First-principles data

With DFT-r2SCAN, we obtain for the (100) surface of TlFe2S3 (P21/m) (ending in S over Tl, from the bulk band edges) an ionization energy of 5.3 eV.
Calculations on a defect pair of a Ga vacancy and a S atom occupying an O lattice site in beta-gallium(III) oxide (C2/m, monoclinic) with PBE0 (remark: S_O–v_Ga(+3) can rearrange into a lower defect; S_O–v_Ga can rearrange into a lower defect) yield a transition level above valence band (+3/0) of 2.92 eV.
Calculations on a (11-1) slab of zirconium nitride fluoride (ZrNF) (P21/c, monoclinic) (outermost layer F, subsurface N) with DFT-r2SCAN yield an outer atoms move out from slab middle (F) of -0.23 Å.
With r²SCAN+rVV10 with HSE06 band edges, we obtain for a N atom occupying a Se lattice site in guanajuatite (bismuth(III) selenide) (Wyckoff 4c, x = 0.22, y = 0.25, z = 0.3) a transition level above valence band (+3/+2) of 0.13 eV and a transition level below conduction band (+3/+2) of 1.40 eV.
With r²SCAN with HSE06 band edges, we obtain for N on In's site in In2AlN3 (Cmc21) a zero phonon line (electron capture at charge +1) of 1.10 eV, a relaxation energy (electron capture at charge +1) of 1.61 eV, a mean phonon energy (electron capture at charge +1) of 28 meV, a lower bound on the Huang Rhys factor (electron capture at charge +1) of 56.9 and a classical barrier to nonradiative capture (electron capture at charge +1) of 0.04 eV.
Calculations on a (100) slab of Ca2MgIr4Ge3 (P-4m2, tetragonal) (outermost layer CaMgIr2Ge, subsurface CaIr2Ge2) with DFT-r2SCAN yield a work function of 3.8 eV.
With DFT-HSE06, we obtain for a (100) slab of Te2SO7 (Pmn21, orthorhombic) (outermost layer O, subsurface Te, from the bulk band edges) an electron affinity of 3.2 eV.
Calculations on a (001) slab of Sr2Au3InGe4 (P-4m2, tetragonal) (outermost layer half a plane of Sr, subsurface Au and, on the other side, outermost layer half a plane of Sr, subsurface Ge) with DFT-r2SCAN yield a mean surface energy of 1.02 J/m² and a mean tensile surface stress averaged over directions of 0.0 N/m.